Computed values

O vacancy next to 2 substitutional N on 2 neighboring O sites, near the interface of amorphous Al₂O₃ on amorphous InGaZn₄O₇, 0.2 Å into the amorphous Al2O3 from interface 1; DFT-r2SCAN (remark: one site in one model; the glass itself may hold the carrier; includes a wider rearrangement of the stack; the same calculation in HSE06 missed its lab check); trap energy E_T − E_V for the +3/+2 transition, with respect to the a-InGaZn₄O₇ valence band 0.68 eV; trap energy E_T − E_V for the +2/0 transition, with respect to the a-InGaZn₄O₇ valence band 1.00 eV
interstitial H atom in the vicinity of the a-HfO₂/a-InGaZn₄O₇ interface, 2.7 Å into the amorphous HfO2 from interface 1, bonded to 1 O at charge +1, bonded to 1 Ga + 1 Zn at charge -1; HISS (remark: one site in one model; a metastable level in HSE06; its depth differs with its charge; the same calculation in HSE06 missed its lab check); trap energy E_T − E_V for the 0/-1 transition, with respect to the a-InGaZn₄O₇ valence band 1.86 eV